First-principles data

crystal	method	electron barrier from the first layer into the second [eV]	theoretical first layer's gap [eV]	theoretical second layer's gap [eV]
Al0.75In0.25N/AlN heterojunction (substrate: GaN(0001))	HSE06 + spin-orbit coupling	1.260	3.569	5.080